Computed values

| Formula | Symmetry | System | Functional | Result |
|---|---|---|---|---|
| C1 P1 Zr3 | #63 | - | HSEsol | mean density of states in a window of roughly ±0.4 eV centred on E_F 0.339 states/eV per atom |
| Sr2Au3AgAl4 | C222 | Cd substituting for Al (site 3 of 3), 1 in 12 | optB88-vdW | mean density of states in a window of roughly ±0.4 eV centred on E_F 0.476 states/eV per atom |
| B4 Mn1 V2 | #44 | - | PBEsol | mean density of states in a window of roughly ±0.4 eV centred on E_F 0.516 states/eV per atom; degree of spin polarisation around E_F 21.18 %; largest single-site spin moment (m_max) 1.641 Bohr magnetons; E_mix (ref. Mn3B4 and V3B4, both Immm) -10.89 meV/atom |
| La6PtSe3S2 | P-1 | - | HISS | mean density of states in a window of roughly ±0.4 eV centred on E_F 0.437 states/eV per atom |
| Au1 Ir2 Zn4 | #65 | - | HSE06 | mean density of states in a window of roughly ±0.4 eV centred on E_F 0.224 states/eV per atom |
| Al1 Co1 Fe1 | #156 | neutral cobalt-site vacancy (14-fold site), 36-atom simulation cell | PBEsol | mean density of states in a window of roughly ±0.4 eV centred on E_F 0.818 states/eV per atom; degree of spin polarisation around E_F 2.34 %; cell spin magnetic moment 24.79 Bohr magnetons; largest single-site spin moment (m_max) 2.499 Bohr magnetons |
| S1 Se3 Te2 Zr3 | #156 | - | HSE12s | mean density of states in a window of roughly ±0.4 eV centred on E_F 0.150 states/eV per atom |
| Ag1 La1 Si1 | #63 | - | r²SCAN+D3(BJ)+SOC | mean density of states in a window of roughly ±0.4 eV centred on E_F 0.388 states/eV per atom |
| potarite (PdHg) | #123 | gold on the palladium site, x_Au = 25% | LDA | mean density of states in a window of roughly ±0.4 eV centred on E_F 0.332 states/eV per atom |
| Ba1 Cd4 Pt2 | #136 | silver on the cadmium site, 1 of 16 replaced | PBEsol | mean density of states in a window of roughly ±0.4 eV centred on E_F 0.346 states/eV per atom |
| Hf1 Ir2 Sc2 | #164 | neutral interstitial boron, 45-atom simulation cell | N12 | mean density of states in a window of roughly ±0.4 eV centred on E_F 0.618 states/eV per atom |
| NiAs-type ScTe | P63/mmc | Mg substituting for Sc, 5.56% Mg | OFR2 | mean density of states in a window of roughly ±0.4 eV centred on E_F 0.777 states/eV per atom |
| Al5 Ni2 Zr1 | #139 | tungsten on the zirconium site, 1 of 5 replaced | HSE06 | mean density of states in a window of roughly ±0.4 eV centred on E_F 0.204 states/eV per atom |
| ScGe2 | C2/c | Zr substituting for Sc, 1 in 10 | r²SCAN+SOC | mean density of states in a window of roughly ±0.4 eV centred on E_F 0.360 states/eV per atom |
| YRuGa3 | Pm-3m | Pb substituting for Ga (14-fold site), 1 in 18 | r²SCAN | mean density of states in a window of roughly ±0.4 eV centred on E_F 0.373 states/eV per atom |
| N1 S1 Sc4 | #12 | - | HISS | mean density of states in a window of roughly ±0.4 eV centred on E_F 0.423 states/eV per atom |
| As2 In3 P1 | #164 | - | HSE06 | mean density of states in a window of roughly ±0.4 eV centred on E_F 0.390 states/eV per atom |
| Mg2YAg | Cmcm | neutral O interstitial, 32-atom cell | LDA | mean density of states in a window of roughly ±0.4 eV centred on E_F 0.586 states/eV per atom |
| Hf1 Ni3 Zn2 | #164 | cadmium on the zinc site (next to 3 Hf, 8 Ni and 3 Zn), 1 of 12 replaced | PBEsol | mean density of states in a window of roughly ±0.4 eV centred on E_F 0.597 states/eV per atom |
| As2 Bi1 Sc4 | #11 | - | optB86b-vdW | mean density of states in a window of roughly ±0.4 eV centred on E_F 0.658 states/eV per atom |
| Mo2 Nb1 Ta3 | #123 | neutral niobium-on-tantalum antisite (14-fold site), 24-atom simulation cell | PBEsol | mean density of states in a window of roughly ±0.4 eV centred on E_F 0.971 states/eV per atom |
| Ni2 Pt1 Si3 | #160 | neutral silicon-on-platinum antisite, 24-atom simulation cell | PBEsol | mean density of states in a window of roughly ±0.4 eV centred on E_F 0.377 states/eV per atom |
| B1 Pt3 | #182 | selenium on the boron site, 1 of 6 replaced | optPBE-vdW | mean density of states in a window of roughly ±0.4 eV centred on E_F 0.540 states/eV per atom |
| As1 Fe5 Sb3 | #44 | - | r²SCAN | mean density of states in a window of roughly ±0.4 eV centred on E_F 0.705 states/eV per atom; degree of spin polarisation around E_F -38.60 %; largest single-site spin moment (m_max) 2.832 Bohr magnetons; E_mix (ref. Fe5Sb4 and Fe5As4, both Imm2) 22.63 meV/atom |
| B2 C1 Ca1 Pt2 | #139 | neutral platinum self-interstitial, 30-atom simulation cell | PBEsol | mean density of states in a window of roughly ±0.4 eV centred on E_F 0.192 states/eV per atom |
| Ba1 Co1 Ga4 | #51 | - | HSE06 | mean density of states in a window of roughly ±0.4 eV centred on E_F 0.341 states/eV per atom |
| Ga2 N3 Ti5 | #166 | - | v2-sregTM | mean density of states in a window of roughly ±0.4 eV centred on E_F 0.462 states/eV per atom |
| Fe1 Hf1 Mg1 Sc1 | #99 | neutral hafnium-on-iron antisite, 32-atom simulation cell | PBEsol | mean density of states in a window of roughly ±0.4 eV centred on E_F 0.897 states/eV per atom |
| Ag3 Mg2 Sc2 Zn1 | #115 | neutral silver-on-scandium antisite, 32-atom simulation cell | PBEsol | mean density of states in a window of roughly ±0.4 eV centred on E_F 0.542 states/eV per atom |
| L12 TiIr3 | Pm-3m | W substituting for Ti, 1 in 8 | PBEsol | mean density of states in a window of roughly ±0.4 eV centred on E_F 0.639 states/eV per atom |
| Ba2Pt6GaGe | R-3m | neutral Ge-on-Pt antisite, 30-atom cell | HSE06 | mean density of states in a window of roughly ±0.4 eV centred on E_F 0.317 states/eV per atom |
| Ca3Mg4Ge4 | C2/m | - | optB88-vdW | mean density of states in a window of roughly ±0.4 eV centred on E_F 0.157 states/eV per atom |